formula & space group & case & functional & remark & result \\
\hline
monoclinic iron arsenide (FeAs4) & No. 12 & (001) facet, thickness t = 4.6 Å & PBEsol+SOC & - & E_surf 1.03 J/m^2 \\
monoclinic Ta-W-Mo compound Ta2WMo8(001) surface & No. 12 & thickness t = 13.6 Å & hybrid DFT (HSE06) & - & theoretical energy gap 0.00 eV \\
TaNbMoCr & F-43m & Ag substituting for Mo, 1 in 8 & DFT-PBEsol & - & mean density of states in a window of roughly ±0.4 eV centred on EF 0.857 states/eV per atom \\
Cd2Zn3Se5 & I-4m2 & (100) surface, 6.1 Å film & hybrid DFT (HSE06) & - & E_surf 0.36 J/m^2 \\
ScNbSi & I4/mmm & (100) surface, 3.8 Å film & hybrid DFT (HSE06) & doubtful: it includes the strain energy of another functional's geometry & E_surf 2.00 J/m^2 \\
trigonal Ti-Ru-Ga compound Ti2Ru3Ga & No. 164 & neutral Ti-on-Ga antisite (TiGa), 36-atom supercell, elemental reference states & PET-MAD-S 1.6 (machine-learned potential) & - & formation enthalpy -0.33 eV \\
Zr2Ta2MoC5 & C2/m & neutral Mo-on-Ta antisite, 30-atom cell & optB88-vdW & - & mean density of states in a window of roughly ±0.4 eV centred on EF 0.293 states/eV per atom \\
tetragonal Au-In compound Au5In & No. 123 & substitutional Zn on the Au site (ZnAu) (next to 9 Au and 1 In), sublattice concentration 1/20 & PET-OMat-S (machine-learned potential) & - & substitution energy E_sub -0.30 eV \\
cubic palladium bismuth sulfide (Pd3Bi2S2) & No. 199 & substitutional Sn on the Bi site (SnBi), sublattice concentration 1/8 & DFT (r2SCAN) & - & substitution energy E_sub -0.16 eV \\
rhombohedral barium bismuth oxide (BaBiO3) & No. 146 & substitutional Se on the Bi site (SeBi) (site 2 of 2), sublattice concentration 1/8 & DFT-PBEsol & doubtful: two programs disagree under PBEsol & total magnetic moment per cell 1 μ_B \\
hexagonal Mg-Ga compound Mg2Ga(0001) surface & No. 194 & thickness t = 14.4 Å & HSE12 & doubtful: it includes the strain energy of another functional's geometry & E_surf 0.60 J/m^2 \\
monoclinic tantalum molybdenum nitride (TaMoN) & No. 8 & (010) facet, thickness t = 5.9 Å & r²SCAN+D3(BJ) & doubtful: the cells may differ in a second way, such as a distortion that only some of them made, so their differences needn't come from the stated change & mean density of states in a window of roughly ±0.2 eV centred on EF 0.551 states/eV per atom \\
PbAl2TiO6 & C2/c & neutral Ti vacancy, 40-atom cell & hybrid DFT (HSE06) & - & theoretical largest spacing between adjacent energy levels near the Fermi level 2.043 eV; theoretical energy gap between occupied and unoccupied states 1.467 eV \\
tetragonal Ca-Zr-Ir compound CaZrIr2(110) surface & No. 123 & thickness t = 9.1 Å & DFT-PBEsol & - & theoretical energy gap 0.00 eV \\
monoclinic MgGaAlSe2S2 & No. 5 & - & hybrid DFT (HSE06) & - & theoretical energy gap 3.56 eV \\
orthorhombic MgLaNO(100) surface & No. 29 & thickness t = 5.7 Å & DFT-PBEsol & - & electron affinity χ 1.74 eV \\